First-principles data

compound, symmetry, system, functional, remark, result
WNbIr2O8, Pmmm, -, MACE-MPA-0 (machine-learned potential), without LO-TO splitting, highest optical phonon frequency at Γ 634 cm⁻¹
MgNbSc2, Pmm2, under 8 GPa pressure, DFT (PBE), -, N(E) within ~0.2 eV of EF 1.130 states/eV per atom